Simulation summary

We ran PBE0-D3(BJ) on r²SCAN+rVV10 geometries on the reaction Si-O + HF → Si-F + H-O of one molecule with one Si-O bond in amorphous-phase SiO2 (at one 1.63 Å bond picked as typical, with the attacked Si bonded to 4 O, and the leaving O to 2 Si at an angle of 126° to the bond) (remark: barely checked against measurements; a learned potential made the glass; probably about 0.2 eV too low, to judge by coupled cluster on molecules; the highest of 2 saddles) and found that its transition state energy E_TS (referenced to the free gas and pristine glass) is 1.10 eV and its E_a (from the molecule's lowest state next to the bond) is 1.44 eV.